When lithium trifluoroberyllate (I4₁/a) is calculated with r2SCAN0, the net magnetization is 0.00 μB per atom. When CePtSi₂ (Cmcm) is calculated with PBE, the net magnetization is 0.00 μB per atom. When LaZn₂ (Imma) is calculated with r2SCAN, the net magnetization is 0.00 μB per atom. We ran r2SCAN+U on CoSbF₈ (P1̄) and found that its net magnetization is 0.00 μB per atom.